DFT results

compound & space group & method & result \\
\hline
intermetallic Mg$_2$Zr$_2$Pt$_3$ & R3m, no. 160 & r2SCAN meta-GGA & Zr 4d projected DOS at the Fermi level (states/eV per Zr atom) 0.18; Pt 5d projected DOS at the Fermi level (states/eV per Pt atom) 0.056 \\
intermetallic Mg$_3$In$_3$Sn$_2$ & Pmmm, no. 47 & r2SCAN meta-GGA & unscreened free-carrier plasma energy ħω_p 7.94 eV; lowest unscreened intraband plasma energy over electric-field directions 7.03 eV; ħω of the lowest plasmon 12.03 eV; localised surface plasmon Q factor (−ε$_1$/ε$_2$) for 633 nm light 1.4; solar-weighted absorptance of an optically thick sample 15 %; T$_{lum}$ (film thickness 10 nm) 14 % \\
PtAsO$_4$ & I4$_1$md, no. 109 & r2SCAN meta-GGA & wavelength at the reflectance minimum 400 nm; dip reflectivity R$_{dip}$ 16 % \\
titanium vanadium nitride (Ti$_4$VN$_5$) & C2/m, no. 12 & r2SCAN meta-GGA & formation energy from the elements -1.81 eV per atom \\
Cs3ClF2 & P-3m1 & r2SCAN+rVV10 & electron effective mass 0.47 m₀ \\
cesium gallium titanium chloride (Cs$_2$GaTiCl$_6$) & Immm, no. 71 & r2SCAN+U+rVV10 & formation energy from the elements -1.89 eV per atom \\
intermetallic VMn$_4$Ga$_3$ & P4/mmm, no. 123 & r2SCAN meta-GGA & saturation magnetisation μ_0M_s 1.18 T; spin polarization at E$_F$ 1 % \\
intermetallic LaYAl$_2$ & Imm2, no. 44 & r2SCAN meta-GGA & nearest-neighbour Al–Al distance 2.65 angstrom; d$_{NN}$(Y–Al) 3.19 angstrom; d$_{NN}$(La–Al) 3.22 angstrom \\